When a Li dopant on an Al site paired with a S dopant on a N site in AlN (charge 0, spin 1/2, about Cs symmetry, nucleus: Al with 4 N at 1.89 to 1.90 Å, 2.82 Å from the atom with the most spin) is calculated with hybrid DFT (HSE06) (remark: the isotropic part lacks core polarization), the principal ²⁷Al hyperfine value (smallest in size) is 6.00 MHz, the principal ²⁷Al hyperfine value (middle in size) is 6.00 MHz and the principal ²⁷Al hyperfine value (largest in size) is 7.17 MHz.

When a single Ge adatom on Rh(110) is calculated with DFT-PBEsol (remark: not checked against measurements), the adsorption energy from the free atom (negative if bound) is -6.267 eV.

We ran DD-PBE0 on HSE06 geometries on a Hf dopant on a Si site paired with a Mg dopant on a Si site in quartz (SiO₂) (space group P3₂21) (charge -1, spin 1/2, about C1 symmetry, nucleus: O with 1 Hf at 2.01 Å and 1 Mg at 2.03 Å, with the most spin) (remark: HSE06, which gave the structure, may spread the hole too far) and found that its isotropic ¹⁷O hyperfine coupling a is -52.5 MHz, its axial ¹⁷O hyperfine coupling b (A∥ = a + 2b) is -126 MHz, its quadrupole coupling eQVzz/h of ¹⁷O is -15.6 MHz and its net spin on the atom (in its Voronoi cell) is 0.870 electrons.

We ran rev-vdW-DF2 on one nitrogen atom incorporated on the scandium sublattice in the outermost plane of the scandium-terminated (010) face of ScSi (axes c < a < b, N relaxes off the site) (remark: metastable, as the impurity lies lower away from the site) and found that its height of N above the clean surface's top atoms is -0.26 Å, its displacement of N from the lattice site is 1.87 Å, its distance from N to the nearest Si is 1.82 Å, its distance from N to the nearest Sc is 2.05 Å, its Bader charge of N is -2.01 e and its largest displacement of a host atom is 0.23 Å.

We ran HSE06 on r2SCAN geometries on an In atom (bonded to 6 O; 3.95 Å from the defect) at an O vacancy (charge 0; the missing O was bonded to 3 In; nearest metals In at 1.6 Å, In at 1.9 Å, In at 2.1 Å, In at 3.6 Å and In at 3.6 Å) in indium zinc oxide (amorphous, 5 In per 1 Zn) (remark: such values missed their lab check, which had only other elements; a learned potential made the glass) and found that its quadrupole coupling C_Q of ¹¹⁵In is -84 MHz.

We ran r2SCAN on r2SCAN+rVV10 geometries on a Ru atom (bonded to H and 6 C, and to 2 Si and Ni of the surface) of intact adsorbed Ru(EtCp)2 on bare Pnma-NiSi(010) (shortest cell edge along b) (areal coverage of 0.44 per square nanometer) (remark: the thin slab distorts; the surface is metastable, as it has a lower form; partly dissociated, with a bond stretched by over 18%) and found that its Bader charge of Ru (ground state) is 0.00 e, its Bader charge of Ru (with the core hole, counting its charge) is -0.27 e and its adsorbate's gain of Bader electrons with the core hole (which overstates the charge transfer) is 1.06.

We ran optB88-vdW on rev-vdW-DF2 geometries on an ordered monolayer of the phosphonic acid C11H25O3P (R-PO(OH)2 → RPO3H* + H*, R = undecyl, H* on a surface anion) on pristine (110) surface of rutile SnO₂ (areal density 4.66 nm⁻², 2-molecule supercell) (remark: not checked against measurements; sensitive to the slab's thickness; not every molecule is bonded to the surface; a proton has passed between the heads, so the equation gives their average form) and found that its reaction energy per molecule (from the uncoated surface and the gas, negative if favourable) is -3.89 eV.

When a N dopant on an O site paired with a Sc dopant on a Hf site in ordered Hf₀.₅Zr₀.₅O₂ (space group Pc) (polar orthorhombic phase, Hf and Zr in alternate (001) planes, charge +3, spin 1/2, on the O site with 2 Hf and 1 Zr at a mean 2.11 Å, about C1 symmetry, nucleus: N with 2 O at 1.34 to 1.35 Å, 1 Sc at 2.29 Å and 1 Hf at 2.30 Å, part of the defect and with the most spin) is calculated with hybrid DFT (HSE06), the isotropic ¹⁴N hyperfine coupling a is 33.0 MHz, the axial ¹⁴N hyperfine coupling b (A∥ = a + 2b) is 35.1 MHz, the quadrupole coupling eQVzz/h of ¹⁴N is 4.62 MHz, the field-gradient asymmetry η is 0.31, the net spin on the atom (in its Voronoi cell) is 0.573 electrons and the net s spin on the atom (in its PAW sphere) is 0.019 electrons.